{"compound": "CdSeO4", "space_group": "#31", "method": "DFT-PBEsol", "remark": "without LO-TO splitting", "highest-frequency Γ mode without LO–TO splitting [1/cm]": 858}